DFT results

When CuCd2InS4 (I-42m) is calculated with derived from AFQMC on cohesion (with the RPA's size correction), the correlation energy contribution to cohesion is 1.40 eV per atom.